Computed values

formula  symmetry  system  method  result
BaLa2Cu2O6  I4/mmm  -  revTPSS  density of states within about 0.4 eV of the Fermi level 0.176 states/eV per atom
TiNbW₂Co₈  P3m1, trigonal  +2.25% isotropic strain within the (112̄0) plane  rSCAN  density of states within about 0.4 eV of the Fermi level 1.133 states/eV per atom; spin polarisation near the Fermi level -25.97 %; largest spin moment on one atom 1.703 μB